First-principles data

- amorphous InGaZnO4 of low density (5.24 g/cm³), O atom (bonded to 1 In, 2 Ga and 1 Zn at 1.85 to 2.36 Å), defect-free, quenched sample 3: r²SCAN (remark: such values missed their lab check; a learned potential made the glass) ¹⁷O quadrupole coupling constant (C_Q) -3.06 MHz, η (EFG) 0.49